Calculated properties

[B2GP-PLYP-D3(BJ)//ωB97X-D3(BJ)] gas-phase dissociative electron attachment e⁻ + Nb(NtBu)(OH)3 → Nb(NtBu)(OH)2 + OH⁻ (remark: not checked against measurements): thermochemical threshold at 0 K = 3.35 eV
[transition-state theory on rev-vdW-DF2//r2SCAN+rVV10] wurtzite CoO(0001) with 5.7 bridging OH per nm² (a model of cobalt's native oxide), HfCl4 adsorbed on a full inhibitor layer of acetylacetone (enol) (bound by Hacac + OH* → C5H7O2* + H2O; 2.8 per nm²), 1.40 nm² cell, gas at 10 Pa (remark: not checked against measurements; this method nearly closes the oxide's gap; with estimated vibrations): log10(θ) at adsorption-desorption equilibrium for the intact molecule, 250 °C, reactions ignored = 0.0
[scalar-relativistic r2SCAN] single gas-phase pair of neutral Fe and Cu atoms, most stable electronic state found: HOMO level at 0.6 Å separation = -4.70 eV, HOMO level at 0.7 Å separation = -4.87 eV, HOMO level at 0.8 Å separation = -5.06 eV, HOMO level at 0.9 Å separation = -4.83 eV, HOMO level at 1 Å separation = -4.29 eV, HOMO level at 1.1 Å separation = -4.07 eV
[r2SCAN+rVV10] bare W(110), dichlorobis(cyclopentadienyl)hafnium adsorbed, 1.13 nm² cell (remark: the adsorbed molecule has a nearly broken bond): shift in the slab cell's dipole moment caused by adsorption (positive end towards vacuum counted as positive) = 0.95 e Å, ΔWF upon adsorption = -1.53 eV, ZPE correction to E_ads = -0.25 eV, entropy of adsorption in the harmonic approximation at 250 °C and 1 bar = -209 J/(mol K)
[ωB97M-V//ωB97X-D3(BJ)] the gas-phase dissociation TaCl4(NHtBu)⁻ → TaCl4 + NHtBu⁻ (remark: not checked against measurements): dissociation energy at 0 K = 4.95 eV
[HSE06 (partly with r2SCAN force constants) + T-matrix and Boltzmann transport] beta-Ga₂O₃, Nb-for-Ga substitution, Ga_oct site, q = +2, 1×10²⁰ defects cm⁻³, without phonon-electron scattering, cell with b < c < a (remark: the same calculation in r2SCAN missed its lab check on dopants that give free carriers; the defect's scattering is probably a little low): lattice contribution to the thermal conductivity parallel to a at 300 K = 10.5 W/(m K), κ_ph (∥ b, T = 300 K) = 16.0 W/(m K), phonon thermal conductivity normal to the (001) plane at 300 K = 13.9 W/(m K)
[r2SCAN ΔSCF on r2SCAN+rVV10 geometries] hydroxylated α-Al₂O₃(0001) surface with 15.3 bridging OH groups per nm², Al atom (in C2H6AlO3; bonded to 2 C and O, and to 2 O of the surface) of the adsorbed product of the step O-AlMe2* + O3 → O-AlMe(CH2-OOOH)* (earlier: AlMe3 monomer binds at O-H and loses Me as CH4), coverage 0.73 × 10¹⁴ cm⁻² (remark: its lab check passed, but had no case like this; the product may have lower forms): Al 2p3/2 CLS relative to the substrate component = -0.24 eV, initial-state term of ΔE_B(Al 2p3/2) relative to the substrate line = -0.35 eV, relaxation contribution to the Al 2p3/2 chemical shift with respect to the substrate peak = 0.11 eV
[RPBE//rev-vdW-DF2] PO* → O* + P* on Al/Ni-terminated NiAl(110): E_TS − E_IS, with the adsorbed reactant as initial state = 0.29 eV
[ωB97M-V//ωB97X-D3(BJ)] the gas-phase dissociation OsOF2⁺ → OsF2 + O⁺ (remark: not checked against measurements): dissociation energy at 0 K = 9.29 eV
[transition-state theory on optB88-vdW//r2SCAN+rVV10] bare Cu(111), reaction Ta(NMe2)5 → Ta(NMe2)4* + NMe2* (Ta(NMe2)5 = pentakis(dimethylamido)tantalum) at a full inhibitor layer of acetylacetone (enol) (bound by Hacac → C5H7O2* + ½ H2; 2.7 per nm²), less one molecule per cell,, 1.48 nm² cell, gas at 10 Pa (remark: not checked against measurements; an unconfirmed saddle; the inhibitors move aside, over an unknown barrier; the product can fall back, so it assumes a further step that takes 1 s; with estimated vibrations): log10 of the site-normalized net reaction rate in s⁻¹ at 150 °C, with competing channels neglected = -20.2, log10 of the site-normalized net reaction rate in s⁻¹ at 250 °C, with competing channels neglected = -19.2, log10 of the site-normalized net reaction rate in s⁻¹ at 350 °C, with competing channels neglected = -18.5
[r2SCAN-D4/SMD//B3LYP-D4] the aqueous cleavage of the Si-O bond of Si(OH)3-OH by H2PO4⁻, 3 further explicit waters, etchant at 1 mol/L, associative path (remark: this method missed its lab check; the change with temperature is unreliable): log10 of the Eyring rate constant per bond (s⁻¹) at 80 °C and 1 M etchant = 3.9, log10 of the Eyring rate constant per bond (s⁻¹) at 160 °C and 1 M etchant = 3.8
[r2SCAN+rVV10//rev-vdW-DF2] reaction MoI* + H* → Mo* + HI* on Mo/N-terminated β-Mo2N(001) (remark: this method puts whole depositions too far uphill): Δ_rE for separately adsorbed species = 2.53 eV
[HSE06 on r2SCAN geometries] InGaZnO₄ quenched into the amorphous state at 3 K ps⁻¹, O atom (bonded to 1 In, 1 Ga and 2 Zn; 2.91 Å from the defect) at an O vacancy holding two H (charge +2; as one H on metal and a hydroxyl; the missing O was bonded to 1 In, 1 Ga and 1 Zn; nearest metals In at 2.0 Å, Ga at 2.0 Å, Zn at 2.5 Å, Zn at 2.9 Å and Ga at 2.9 Å) (remark: such values missed their lab check; a learned potential made the glass): ¹⁷O QCC (C_Q) = -2.76 MHz
[ωB97X-D3(BJ)] product complex of the gas-phase reaction Hf(CH3O)(MeCp)2(CH3) + SiH(NH2)3 → HfH(CH3O)(MeCp)2 + Si(CH3)(NH2)3, singlet; second reactant: a molecular model of a hydride on nitride; surface modeled: silicon nitride: entropy change from the isolated reactants at 298 K and 1 bar = -182.7 J/(mol K), Σq_Hirshfeld (atoms of reactant 1) = 0.14 e
[GGA-PBEsol] Co (Fm3̄m, No. 225), free-standing (111) nanofilm (thickness 1 nm), 5 atomic layers thick, [12̄1] transport direction, T = 300 K (remark: not checked against measurements; a lower magnetic state may have been missed): ballistic Landauer conductance per width = 17.7 G₀/nm, area-specific ballistic conductance G_bal/A = 1.37 ×10¹⁵ S/m², ballistic conductance per unit area relative to bulk = 0.817, conductivity ratio σ/σ_bulk assuming equal, constant relaxation times = 0.795, ratio of majority-spin to total ballistic conductance = 36 %
[GGA-PBEsol] KGa (Pnma, No. 62), relaxed using the r2SCAN functional, b the shortest axis and a the longest: ρλ along the a axis at constant λ = 255 ×10⁻¹⁶ Ω m², ρλ along the b axis at constant λ = 19.4 ×10⁻¹⁶ Ω m², ρ₀λ product along c (constant mean free path approximation) = 239 ×10⁻¹⁶ Ω m², ρ_0λ from the directionally averaged conductivity in the constant-mean-free-path approximation = 50.2 ×10⁻¹⁶ Ω m²
[HISS] one added water molecule (whole or as two hydroxyls) in amorphous In-Ga-Zn oxide (In:Ga:Zn = 1:3:2), at a site beside a void where it rests at charge 0 as two hydroxyls, with O bonded to Zn at 2.09 Å, In at 2.27 Å, In at 2.31 Å, and O bonded to Ga at 2.00 Å, Ga at 2.05 Å, Fermi level at the conduction band minimum, against water vapour (remark: a learned potential made the glass; not checked against measurements, and a related check on crystals missed; without dispersion; one site in one model): energy of formation for charge state 0 = -0.25 eV
[ωB97M-V/SMD//B3LYP-D4] second transition state in the aqueous cleavage of the Si-N bond of Si(NH2)3-NHSiH3 (a cluster model of silicon nitride) by HO2⁻ (keeping its O-O bond), 3 further explicit waters, etchant at 1 mol/L, associative path; at this point: H transfer: Wiberg bond index of the Si–N bond to the leaving group = 0.44, partial charge on the central Si from IAO population analysis = 1.68 e, net atomic charge of the leaving N from IAO population analysis = -1.06 e
[ωB97M-V/C-PCM//B3LYP-D4] the aqueous cleavage of the Si-N bond of Si(NH2)(OH)2-NHSiH3 (a cluster model of silicon nitride) by HF, 3 further explicit waters, etchant at 1 mol/L, associative path (remark: this method missed its lab check): Gibbs energy change ΔG for forming the prereaction complex from the separated reactants at 25 °C = -0.2 kJ mol⁻¹, Gibbs free energy change at 25 °C from the separated reactants to transition state 1 (Si-F bond-forming step) = 20.9 kJ mol⁻¹, ΔG for forming the first intermediate, an adduct, from the separate reactants at 25 °C = -44.8 kJ mol⁻¹, relative Gibbs energy of the adduct INT2 (25 °C, separated reactants as zero) = 15.8 kJ mol⁻¹, relative free energy ΔG of the adduct INT3 at 25 °C with the separated reactants as reference = -4.1 kJ mol⁻¹, ΔG(isolated reactants → Si–N cleavage TS4) at 25 °C = 3.9 kJ mol⁻¹
[HSE] diamond-cubic Ge, monovacancy, spin magnetic moments of 1 and 0 μB in charge states -3 and -4, respectively: generalised configuration coordinate offset ΔQ between the -3 and -4 charge states = 1.98 amu^½ Å, maximum displacement of any atom between the q = -3 and q = -4 geometries = 0.09 Å
[ωB97M-V//ωB97X-D3(BJ)] gas-phase dissociation Nb(NtBu)(OH)⁻ → Nb(NtBu) + OH⁻ (remark: not checked against measurements; a ground state's spin is unsure): dissociation energy at 0 K = 4.05 eV
[LC-ωPBE-D3(BJ)/SMD//B3LYP-D4] the aqueous cleavage of the Si-O bond of Si(OH)2F-OSi(OH)3 (a cluster model of SiO2) by OH⁻, 6 further explicit waters, etchant at 1 mol/L, associative path (remark: this method missed its lab check): Gibbs energy change ΔG for forming the prereaction complex from the separated reactants at 25 °C = -38.4 kJ mol⁻¹, ΔG_TS1 referenced to the separate reactants (Si–O bond making and H transfer, T = 25 °C) = -17.1 kJ mol⁻¹, Gibbs free energy change for forming the intermediate adduct from the separated reactants at 25 °C = -40.7 kJ mol⁻¹, ΔG_TS2 relative to the free reactants (Si-O breaking, T = 25 °C) = 4.9 kJ mol⁻¹, Gibbs free energy of the product complex relative to the separated reactants at 25 °C = -32.6 kJ mol⁻¹
[harmonic transition-state theory on r2SCAN+rVV10//rev-vdW-DF2] dissociation of adsorbed CHC into adsorbed C2 and adsorbed H on the Si-terminated (021) surface of C49-TiSi₂ (indexed with a < c < b) (remark: the same calculation in rev-vdW-DF2 missed its lab check on barriers): log10(k_1/s⁻¹), forward step, T = 200 °C = 0.8, log10(k_1/s⁻¹), forward step, T = 300 °C = 2.9, log10(k_1/s⁻¹), forward step, T = 400 °C = 4.5, log10 k_b (s⁻¹ per site, unit coverages) at 300 °C = 4.5
[ωB97X-D3(BJ)] gaseous GeO2⁺, doublet, cation of: germanium dioxide: smallest germanium–oxygen internuclear separation (central atom to ligand) = 1.589 Å, largest Ge–O separation between centre and ligand = 1.722 Å, O–Ge–O interatomic angle = 180 °
[r2SCAN+rVV10] h-BN-like Al₀.₈₃Sc₀.₁₇N with 2.08% Lu substitution on the cation sublattice, layers constrained to be planar, relaxed lattice parameters and positions (zero stress), one Al₃₉Sc₈LuN₄₈ SQS, no configurational averaging: effective coordination number of nitrogen = 4.6, d_mean(N), bond length = 1.985 Å
[RPBE] fcc Ir, Mn at a substitutional site (remark: the same calculation in PBEsol missed its lab check): relaxation volume = -1.6 Å3, rate of change of formation energy with (111) in-plane biaxial tensile strain = 51 meV/%, strain derivative of the defect formation energy under uniaxial tension along [100] = 15 meV/%
[GGA-PBEsol] Pt (Fm-3m), Cu on Pt's site (remark: this method missed its lab check): principal value of the isotropic elastic dipole tensor, P (positive = expansive) = -5.7 eV
[r2SCAN+rVV10] clean adatom-covered Si(111)-(2×2) surface, reaction SiH2Cl2(g) → SiHCl2* + H* (dissociative adsorption; SiHCl2 goes to the Si adatom and H to the Si rest atom) at an adatom and the nearest rest atom (bare Si and bare Si), 1.54 nm² supercell: zero-point vibrational contribution to the activation energy out of the adsorbed precursor state = -0.10 eV, ΔE_ZPE of the TS with respect to the separated reactants = -0.09 eV, zero-point vibrational contribution to ΔE_ads in the pre-reaction state = 0.01 eV, ΔE_ZPE of the product state, referenced to the separated reactants = 0.03 eV
[PBEsol on r2SCAN geometries] WSi2 (I4/mmm), dissolved Co, rich limits set by the pure elements or spontaneous vacancies, ignoring other compounds (remark: the same calculation in r2SCAN missed its lab check; may not be converged with the cell's size; the lone guest isn't fully relaxed; this route is in doubt): W-rich equilibrium activation enthalpy of diffusion via V_W, with its most stable site as the zero of energy = 9.53 eV, equilibrium activation energy Q for diffusion via Si vacancies in the W-rich limit, measured from its lowest-energy site = 2.09 eV, equilibrium activation energy Q for diffusion via W vacancies in the Si-rich limit, measured from its lowest-energy site = 8.06 eV, Si-rich equilibrium activation enthalpy of diffusion via V_Si, with its most stable site as the zero of energy = 4.64 eV
[rev-vdW-DF2] adlayer of Cp on Al-terminated Al₃Ta(110), supercell area of 1.86 nm² (remark: not checked against measurements): average formation energy per adsorbate with respect to CH₄ and H₂ gases, 0.5 adsorbates/nm² = 4.91 eV, average formation energy per adsorbate with respect to CH₄ and H₂ gases, 1.1 adsorbates/nm² = 4.92 eV, average formation energy per adsorbate with respect to CH₄ and H₂ gases, 1.6 adsorbates/nm² = 4.95 eV, average formation energy per adsorbate with respect to CH₄ and H₂ gases, 2.2 adsorbates/nm² = 4.97 eV, average formation energy per adsorbate with respect to CH₄ and H₂ gases, 2.7 adsorbates/nm² = 5.13 eV, average formation energy per adsorbate with respect to CH₄ and H₂ gases, 3.2 adsorbates/nm² = 5.21 eV
[RPBE//rev-vdW-DF2] BCl₃* dissociation to BCl₂* + Cl* on B/Mo(321) with 23.4 B atoms/nm², supercell area of 1.11 nm² (remark: not checked against measurements; the surface itself rearranges; the layer rearranges into a lower form than its reference; an adsorbed state may be short-lived; the layer has a lower arrangement that the search missed): Δ_rE for separately adsorbed species = -0.52 eV
[HSE06+rVV10 on r2SCAN+rVV10 geometries] lone manganese atom on a free-standing one-layer 1T-PtS₂ membrane with two S vacancies, one in each face and as near each other as possible (remark: the same calculation in r2SCAN+rVV10 missed its lab check; the empty opening is metastable; a lower state that displaces an atom of the sheet isn't counted): binding strength at the deepest site, measured from the isolated atom (positive if bound) = 3.78 eV, energy of the lowest-energy site referenced to the adatom on the pristine sheet = -1.44 eV